Simulation summary

| compound | symmetry | case | method | remark | result |
|---|---|---|---|---|---|
| RhGe | Pnma | r2SCAN structure, axes b < a < c | r2SCAN with spin–orbit coupling | - | Sharvin conductance per unit area through the (111) plane 0.652 ×10¹⁵ S/m² |
| Si | Fd-3m | decohesion at a (111) layer of interstitial helium atoms, 1.95 He per nm² or 1 per 4 primitive cells of the plane, neutral cell, cut between atomic planes 2.36 Å apart | r2SCAN+rVV10 on r2SCAN geometries | not checked against measurements | change in work of separation per He solute atom vs. the undoped crystal, without surface relaxation -0.57 eV; critical stress σc for rigid cleavage, estimated at the r²SCAN peak-stress opening 21.8 GPa; relative change in peak traction compared with the pure crystal, estimated at the r2SCAN peak opening -4.1 % |
| the gas-phase reaction Cu(hfac)(NMe3) → Cu(hfac) + NMe3 | - | hfac: hexafluoroacetylacetonato | PBE0-D3(BJ) | - | Cu-N bond length to the leaving ligand in the reactant 1.943 Å; total bond order to the leaving ligand (Wiberg-Mayer analysis) 0.31; reciprocal of the compliance constant of the bond that breaks 152 N/m; Σq_Bader over the atoms of the leaving ligand, reactant state 0.16 e; electronic dissociation energy to unrelaxed fragments 183 kJ mol⁻¹ |
| Pca2_1 ZrO2 (010) slab in vacuum (6 cation layers) | - | polar axis c, with 2 NH3 taken up on each face per 27 Å² cell | one-shot HSE06 on r2SCAN+rVV10 orbitals and geometries | this method missed its lab check; sensitive to the arrangement of H; the k-mesh can miss a band edge | ionization energy (IE) from the bulk VBM to the mean vacuum level of the two faces 6.08 eV |
| the gas-phase dissociation RuF3 → RuF2 + F | - | - | ωB97M-V//ωB97X-D3(BJ) | not checked against measurements | D_0 3.19 eV |
| wurtzite Al0.75Sc0.25N with Y on 2.08% of the cation sites | - | stress-free, one quasi-random Al35Sc12YN48 cell, uniform polarization reversal through the layered hexagonal structure | r2SCAN+rVV10 | - | transition-state cell volume normalised by the number of cation sites 21.66 Å³; c/a ratio in the transition-state geometry 1.289; calculated band gap (at the transition state) 2.26 eV |
| the reaction MoO2Br2(g) + 2 NH3(g) → Mo(s) + N2(g) + 2 HBr(g) + 2 H2O(g) | - | - | CCSD(T) with measured sublimation enthalpies | - | ΔH_rxn(298 K) 0.47 eV |
| sulfur–silver neutral-atom pair in isolation | - | lowest electronic state found, relative to the separate atoms | scalar-relativistic r2SCAN | not checked against measurements | interatomic potential energy U(r) at r = 1.2 Å 41.55 eV; interatomic potential energy U(r) at r = 1.3 Å 26.07 eV; interatomic potential energy U(r) at r = 1.4 Å 15.96 eV; interatomic potential energy U(r) at r = 1.5 Å 9.251 eV; interatomic potential energy U(r) at r = 1.6 Å 4.801 eV; interatomic potential energy U(r) at r = 1.8 Å -0.005 eV |
| gas-phase reaction Ga(vinyl)Cl2 → GaHCl2 + C2H2 | - | - | ωB97M(2)//PBE0-D3(BJ) | not checked against measurements | ΔH(298 K) of reaction 174.9 kJ mol⁻¹ |
| α-quartz SiO2 | - | carbon–carbon defect pair (C(Si)–C(Si)), charge +1, spin 1/2, about C1 symmetry, nucleus: Si with 4 O at 1.61 Å, 3.53 Å from the atom with the most spin | HSE06 hybrid DFT | the isotropic part lacks core polarization | isotropic hyperfine interaction with the ²⁹Si nucleus 1.30 MHz; silicon-29 dipolar hyperfine coupling constant (A∥ − A_iso)/2 -0.43 MHz |
| bare TiN(100) | - | tricarbonyl(trimethylenemethane)ruthenium adsorbed on a full inhibitor layer of pyridine (bound by pyridine → C5H4N* + ½ H2; 4.5 per nm²), 1.78 nm² cell, gas at 10 Pa | transition-state theory on optB88-vdW//r2SCAN+rVV10 | not checked against measurements; its electronic state is in doubt; with estimated vibrations | log10 of the equilibrium fractional coverage by the intact molecule at 250 °C, ignoring reactions -9.3 |
| Co | P6_3/mmc | decohesion at a (0001) layer of nickel atoms substituting for cobalt, 4.78 Ni per nm² or 1 per 4 primitive cells of the plane, neutral cell, cut between atomic planes 1.98 Å apart | DFT (PBEsol) | - | largest magnetic moment on any atom after rigid separation by 0.25 Å 1.72 Bohr magnetons; largest magnetic moment on any atom after rigid separation by 0.45 Å 1.74 Bohr magnetons; largest magnetic moment on any atom after rigid separation by 0.53 Å 1.75 Bohr magnetons; largest magnetic moment on any atom after rigid separation by 0.65 Å 1.76 Bohr magnetons; largest magnetic moment on any atom after rigid separation by 0.9 Å 1.77 Bohr magnetons; largest magnetic moment on any atom after rigid separation by 1.4 Å 1.78 Bohr magnetons |
| transition state of the gas-phase ligand exchange SiH3N(CH3)2 + AlH(CH3)2 → SiH4 + Al(N(CH3)2)(CH3)2 | - | singlet path | ωB97X-D3(BJ) | - | r_Al–N (forming bond) 1.91 Å; Mayer bond index for the forming Al-N bond 0.65 |
| the aqueous cleavage of the Ga-P bond of Ga(OH)2(H2O)-PH2 (a cluster model of GaP) by water (helped by NH3) | - | 3 further explicit waters, etchant at 1 mol/L, hydrolysis | r2SCAN-D4/SMD//B3LYP-D4 | this method missed its lab check; in ωB97M-V/SMD it lies below a neighboring minimum, so is no barrier from that side; includes the metal's uptake of water; the metal may hold too few waters | ΔG_TS2 (Ga-P breaking + H transfer, T = 25 °C, relative to the free reactants) -4.5 kJ mol⁻¹ |
| Sn_W in a-W2C | - | mean over sites | PBEsol on r2SCAN geometries | not checked against measurements; a learned potential made the glass; only 1 site gave a value; sites were chosen for an easy hop of the host's atom | ΔE‡ for the hop into a neighboring W vacancy 0.61 eV; vacancy-mechanism activation energy referenced to W self-diffusion, ΔEm − Eb with Eb positive for attraction 0.17 eV |
| clean (001) face of TiSi2 in the C54 structure | - | surface Ti atom (bonded to H and 7 Si, and to C and Al of the adsorbate; 0.1 Å above the adsorbate-free surface's top heavy atom) beside intact adsorbed AlMe2(OiPr), coverage 0.64 per nm² | RPBE ΔSCF on r2SCAN+rVV10 geometries | its lab check passed, but had no case like this; the thin slab distorts; the surface is metastable, as it has a lower form; a bond of the surface opens | Ti 2p3/2 chemical shift referenced to the substrate's own Ti 2p3/2 line 0.51 eV |
| pristine Ru(0001) | - | reaction Hf(OtBu)4 → C16H35HfO4* + H* (by C-H scission; Hf(OtBu)4 = tetrakis(tert-butoxo)hafnium) at a full inhibitor layer of (dimethylamino)trimethylsilane (bound by SiMe3(NMe2) → SiC5H14N* + ½ H2; 1.9 per nm²), less one molecule per cell,, 1.57 nm² cell | r2SCAN+rVV10 | not checked against measurements; an unconfirmed saddle; the inhibitors move aside, over an unknown barrier | apparent activation energy relative to the separated reactants -0.62 eV; activation barrier from the adsorbed state 0.62 eV; increase in TS energy caused by the inhibitor, relative to the uninhibited surface, each at its best site 1.70 eV |
| wurtzite ZnO | P6_3mc | fluorine-for-oxygen substitution (F(O)), charge +1, no free-carrier scattering, 1e20 defects/cm³ | HSE06 (partly with r2SCAN force constants) + T-matrix and Boltzmann transport | the same calculation in r2SCAN missed its lab check on dopants that give free carriers; the defect's scattering is probably a little low; the longest shear waves are probably too slow | ⟨τph-def⁻¹⟩ at 0.5 THz 0.0053 ns⁻¹; ⟨τph-def⁻¹⟩ at 1 THz 0.084 ns⁻¹ |
| Si(001)-(2×1):H at an in-plane strain of +3.0% | - | neutral Ge atom on Si's site, 2.51 nm² cell | RPBE//r2SCAN+rVV10 | r2SCAN+rVV10 missed its lab check | E_seg, 9th → 1st (outermost) layer (negative if favorable) 0.09 eV; E(layer 2) − E(layer 9) -0.02 eV; energy of the atom in the third layer between the dimer rows relative to the ninth layer -0.06 eV; segregation energy from the ninth to the third atomic layer (under a dimer row), negative if favourable 0.05 eV; segregation energy from the ninth to the fourth atomic layer (between the dimer rows), negative if favourable -0.05 eV; segregation energy from the ninth to the fourth atomic layer (under a dimer row), negative if favourable 0.04 eV |
| rutile TiO2 with 1 Al for Ti and 1 interstitial H in 16 formula units | - | lowest arrangement found, stress-free, space group P1, the ideal rutile cell's axes a ≤ b | DFT-LDA | the same calculation in PBEsol on the r2SCAN+rVV10 structure missed its lab check; the rutile cell can't hold a distortion that may lower it | ε∞ along a 6.83; ε∞ (E ∥ b) 6.93; ε∞ along c 8.17 |
| amorphous In-Ga-Zn-O (In:Ga:Zn = 5:1:6) | - | In atom (bonded to 6 O; 3.70 Å from the defect) at an O vacancy (charge +2; the missing O was bonded to 2 In and 2 Zn; nearest metals Zn at 1.9 Å, In at 2.2 Å, In at 2.3 Å, Zn at 2.6 Å and Ga at 3.2 Å) | LAK on r2SCAN geometries | such values missed their lab check, which had only other elements; a learned potential made the glass | ¹¹⁵In NQCC (C_Q) -134 MHz |
| RhSi | Pnma | germanium-for-rhodium substitution (Ge(Rh)) | RPBE | not checked against measurements | formation energy relative to the most stable Ge site in the extreme Rh-rich limit, where a native defect has zero formation energy 5.42 eV; formation energy relative to the most stable Ge site in the extreme Si-rich limit, where a native defect has zero formation energy 0.00 eV; formation energy relative to the most stable Ge site, at the midpoint of the chemical potential range 2.59 eV |
| bare amorphous Al2O3 | - | surface Al atom (bonded to 3 O, and to Cl of the adsorbate; 0.2 Å below the adsorbate-free surface's top heavy atom) beside reacted SiCl4 (split into Cl2Si (on O) and 2 × Cl (on Al)), coverage 0.90 per nm² | r2SCAN ΔSCF on r2SCAN+rVV10 geometries | its lab check passed, but had no case like this; one small patch, and a learned potential made the glass; other products may be lower | Al 2p3/2 chemical shift referenced to the substrate's own Al 2p3/2 line 0.61 eV; initial-state term of ΔEB(Al 2p3/2) relative to the substrate line 0.50 eV; final-state (screening) contribution to the Al 2p3/2 binding energy shift from the substrate line 0.11 eV |
| interstitial O in amorphous In-Ga-Zn oxide (In:Ga:Zn = 4:1:1) | - | at a site where it rests at charge 0 as a peroxide ion, with O bonded to In at 2.12 Å, Ga at 2.18 Å, and O bonded to Zn at 1.97 Å, In at 2.12 Å | HSE06 hybrid DFT | a learned potential made the glass; not checked against measurements, and a related check on crystals missed; the RPA puts such levels lower in energy; one site in one model; includes a lasting rearrangement of the glass | transition level ε(-2/0) measured down from the CBM 1.10 eV |
| cleavage of iodine from surface-bound SiF2I2, with SiF2I and I both staying adsorbed, on NiSi2(111) terminated by silicon | - | - | rev-vdW-DF2 | not checked against measurements | ΔE of reaction with adsorbates at infinite separation -1.09 eV |
| the reaction Ir(CH2CHCHCH2)(Cp)* + O* → Ir(CH2CHCHCH2)* + cyclo[CH(O)CHCHCHCH]* on Ir(211) | - | - | harmonic transition-state theory on optB88-vdW//rev-vdW-DF2 | the same calculation in rev-vdW-DF2 missed its lab check on barriers; the barrier may be far too high, as the path may not begin at the reactant's lowest pose; DFT didn't follow the whole path | log10 k_fwd (s⁻¹ per site, unit coverages) at 200 °C -25.3; log10 k_fwd (s⁻¹ per site, unit coverages) at 300 °C -18.6; log10 k_fwd (s⁻¹ per site, unit coverages) at 400 °C -14.0; log10 of the reverse reaction rate per site in s⁻¹ at unit coverages and 300 °C -26.4 |
| Al3Ir | P6_3/mmc | - | r2SCAN + Boltzmann transport with electron-phonon scattering | this method missed its lab check | ρa(295 K), phonon-limited 23.7 uOhm cm; ρc(295 K), phonon-limited 31.4 uOhm cm; phonon-limited resistivity 3/Tr(σ) at 295 K 25.8 uOhm cm; λ_mfp at 295 K, from ρλ/ρe-ph 11.8 nm |
| OH-covered m-HfO2(-111) with 2.3 nm⁻² on-top and 2.3 nm⁻² bridge-bonded OH, after one-for-one Br-for-OH exchange of 3.1 OH nm⁻² | - | 1.31 nm² cell | r2SCAN+rVV10 | from a provisional projection | baseline mean ICOHP per surviving Hf–O back bond, prior to modification, surface Hf that goes on to bond 1 added Br -4.40 eV; ⟨ICOHP⟩ of intact Hf–O backbonds, after modification, surface Hf with 1 added Br -4.48 eV |
| polar Pca2₁ phase of HfO2 with 12.5 cat.% Ce | - | (001) film at +2% biaxial strain, one quasi-random Hf28Ce4O64 cell | DFT (PBEsol) | not checked against measurements | unit-cell edge length a 5.371 Å; b 5.173 Å; lattice parameter c 5.038 Å |
| a-InGaZnO4 (cooling rate 270 K/ps) | - | In atom (with a share of the trapped electrons; neighbours O at 2.14, 2.20, 2.23 and 2.23 Å; nearest metal Zn at 2.58 Å; 1.97 Å from the defect) at an O vacancy holding one H (charge -1; as H on metal; the missing O was bonded to 1 In, 1 Ga and 1 Zn; nearest metals Zn at 1.6 Å, In at 2.0 Å, Ga at 2.5 Å, Zn at 3.1 Å and Zn at 3.5 Å) | r2SCAN meta-GGA | such values missed their lab check, which had only other elements; a learned potential made the glass; it may ionize in a larger cell; metals trap two of the electrons, and in HSE06 such forms are almost never as stable as charge +1; includes a lasting rearrangement of the glass | ¹¹⁵In NQCC (C_Q) 365 MHz; EFG asymmetry parameter η 0.61 |
| electron-induced fragmentation of gas-phase CH into H⁺, a neutral carbon atom and 2 outgoing electrons | - | - | B2GP-PLYP-D3(BJ)//ωB97X-D3(BJ) | not checked against measurements | thermodynamic threshold energy at 0 K 16.93 eV |
| native-oxide model for ruthenium consisting of a disordered RuO2 layer on Ru(0001) with 3.8 OH per square nanometre | - | WF6 adsorbed, 1.57 nm² cell, gas at 10 Pa | transition-state theory on optB88-vdW//r2SCAN+rVV10 | not checked against measurements; includes a rearrangement of the surface; its electronic state is in doubt; one patch of a glass that a learned potential made | log10 of the equilibrium fractional coverage by the intact molecule at 250 °C, ignoring reactions -4.7 |